Simulation summary

AgGaP2S6 [P-31c] / r²SCAN with the gap of HSE06, with independent particles / highest principal long-wave refractive index 2.75 / energy of the single oscillator that stands for its dispersion 5.6 eV
Cs2S [P-3m1] / r²SCAN with the gap of HSE06, with independent particles / highest principal long-wave refractive index 1.92 / energy of the single oscillator that stands for its dispersion 6.4 eV
MgBe2N2 [P-3m1] / r²SCAN with the gap of HSE06, with independent particles / highest principal long-wave refractive index 2.08 / energy of the single oscillator that stands for its dispersion 10.6 eV
Be2SiC2 [Ibca] / r²SCAN+rVV10 with the gap of HSE06, with independent particles / highest principal long-wave refractive index 2.59 / energy of the single oscillator that stands for its dispersion 7.8 eV
Ga3Al6Sb5As4 [Imm2] / r²SCAN+rVV10 with the gap of HSE06, with independent particles / highest principal long-wave refractive index 3.21 / energy of the single oscillator that stands for its dispersion 4.1 eV
MgSeS [R3m] / r²SCAN with the gap of HSE06, with independent particles / highest principal long-wave refractive index 2.90 / energy of the single oscillator that stands for its dispersion 4.8 eV
trirutile Al2TeO6, gap: G0W0 / r²SCAN with the gap of G0W0 from r²SCAN, with independent particles / highest principal long-wave refractive index 1.84 / energy of the single oscillator that stands for its dispersion 13.1 eV
ZnBeSi2N4 [P21] / r²SCAN with the gap of HSE06, with independent particles / highest principal long-wave refractive index 2.07 / energy of the single oscillator that stands for its dispersion 10.7 eV
B22P3S4 [P-3m1] / r²SCAN with the gap of HSE06, with independent particles / highest principal long-wave refractive index 2.55 / energy of the single oscillator that stands for its dispersion 7.9 eV
C [Fd-3m] / r²SCAN+rVV10 with the gap of HSE06, with independent particles / highest principal long-wave refractive index 2.30 / energy of the single oscillator that stands for its dispersion 12.4 eV
gamma-BiB3O6 [P21/c] / r²SCAN with the gap of HSE06, with independent particles / highest principal long-wave refractive index 1.99 / energy of the single oscillator that stands for its dispersion 10.0 eV
wurtzite BeS [P63mc] / r²SCAN+rVV10 with the gap of HSE06, with independent particles / highest principal long-wave refractive index 2.24 / energy of the single oscillator that stands for its dispersion 8.7 eV
Ca2BAsN4 [I-4] / r²SCAN with the gap of HSE06, with independent particles / highest principal long-wave refractive index 2.28 / energy of the single oscillator that stands for its dispersion 8.5 eV